First-principles data

Task: estimate the SG4 result for LaGa2 (P6/mmm) (+1% uniaxial strain along [1-100]).
Answer: lowest optical phonon frequency at Γ (imaginary shown as negative) 66.18 cm⁻¹